{"compound": "RhNi2Ti", "space_group": "No. 123", "system": "V_Ti^× defect", "method": "r²SCAN", "total magnetic moment change ΔM upon vacancy formation [μB]": 2.31}